Simulation summary

Compound  Symmetry  Theory  Remark  Energy of mixing ΔE_mix (reference states: V4GaPb and V4GaSi, both in space group P4/mmm) [meV per atom]
V8Ga2PbSi  I4/mmm, No. 139  BLYP  doubtful: it includes the strain energy of another functional's geometry  52.67